First-principles data

Formula & Space group & Case & Method & Remark & Result \\
\hline
Na$_{2}$SiO$_{2}$(OH)$_{2}$·4H$_{2}$O & P-1 & holes in the valence band & r²SCAN+SOC & The holes are so heavy that they may hop rather than move in bands, which the calculation assumes & Seebeck coefficient S at T = 600 K and doping concentration 1e+18 cm⁻³ 822 μV K⁻¹; Seebeck coefficient S at T = 600 K and doping concentration 1e+19 cm⁻³ 624 μV K⁻¹; Seebeck coefficient S at T = 600 K and doping concentration 1e+20 cm⁻³ 425 μV K⁻¹; Seebeck coefficient S at T = 600 K and doping concentration 1e+21 cm⁻³ 225 μV K⁻¹ \\
PtSnS & Pca2$_{1}$ & - & r²SCAN & - & elastic constant C$_{11}$ 238 GPa; elastic constant C$_{12}$ 71.1 GPa; elastic constant C$_{13}$ 68.3 GPa; elastic constant C$_{22}$ 249 GPa; elastic constant C$_{23}$ 67.2 GPa; elastic constant C$_{33}$ 239 GPa \\
TiGeO4 & Cmmm & holes & HSE06+SOC & - & Seebeck coefficient S at T = 900 K and doping concentration 1e+18 cm⁻³ 707 μV K⁻¹; Seebeck coefficient S at T = 900 K and doping concentration 1e+19 cm⁻³ 509 μV K⁻¹; Seebeck coefficient S at T = 900 K and doping concentration 1e+20 cm⁻³ 313 μV K⁻¹; Seebeck coefficient S at T = 900 K and doping concentration 1e+21 cm⁻³ 138 μV K⁻¹ \\
SrS$_{2}$ & I4/mcm & - & r²SCAN & - & ω$_{LO}$,max 236 cm^-1 \\